Calculated properties

When the (001) surface of Al2MoO6 [P42/mnm] (17.1 Å film) is calculated with HSE, the theoretical minimum vertical band gap is 2.551 eV.